DFT results

* K3NaFe2O8 (space group P-3m1): r2SCAN+U net magnetic moment 0.00 μB per atom
* C8H8CuF6N4Sb (space group P-1): r2SCAN+rVV10 net magnetic moment 0.00 μB per atom
* MgTi2NiPt2Zn2 (space group P-4m2): r²SCAN net magnetic moment 0.00 μB per atom
* Hf4MnCo3 (space group Pmmm): r²SCAN net magnetic moment 0.29 μB per atom